According to PBEsol, PtCd₂ (Cmcm, no. 63) (in the unit cell of PtAg₂) has a density of states within about 0.2 eV of the Fermi level of 0.302 states/eV per atom, a Drude plasma energy (mean over directions) of 7.348 eV and a resistivity times mean free path, ρλ (mean over directions) of 9.783 10⁻¹⁶ Ω m².